Computed values

organosilicate glass (SiCOH) with CH3/Si = 2/3 (Si$_{27}$C$_{18}$O$_{45}$H$_{54}$ model), one H2 molecule; PBE0-D3(BJ) on r²SCAN+rVV10 geometries (remark: not checked against measurements; the glass is a bond-switching model; in some cells the top is approximate, as no saddle converged); median percolation barrier for permeation through 5 glass cells, each measured from the free gas: 0.03 eV; median diffusion barrier over 5 cells (highest point on the lowest-barrier path through the glass, relative to the lowest-energy site): 0.17 eV
SiO$_{2}$ with an amorphous structure, one NO molecule, one amorphous cell, at its Si9O9 ring bottleneck, nearest atom 2.7 Å from the center in the gas-free matrix, minimum penetrant–matrix distance N–O 2.57 Å; r²SCAN on r²SCAN+rVV10 geometries (remark: not checked against measurements; a learned potential made the glass; the search can miss sites where the gas takes an electron or reacts); energy barrier for permeation from the gas phase to the highest saddle point on the most favourable path through the glass: 0.12 eV; energy barrier for diffusion along the easiest path through the glass (highest point minus lowest-energy site): 0.21 eV
organosilicate glass (SiCOH) with one methyl group to each Si (modelled as Si22C22O33H66), one triplet O2 molecule, at one cell's bottleneck, centred 1.83 Å from the nearest atom of the undisturbed glass, closest contact O to H 2.51 Å; rev-vdW-DF2 on r²SCAN+rVV10 geometries (remark: not checked against measurements; the glass is a bond-switching model; the search can miss sites where the gas takes an electron or reacts; the top is approximate, as no saddle converged); energy barrier for permeation from the gas phase to the highest saddle point on the most favourable path through the glass: 0.08 eV; energy barrier for diffusion along the easiest path through the glass (highest point minus lowest-energy site): 0.27 eV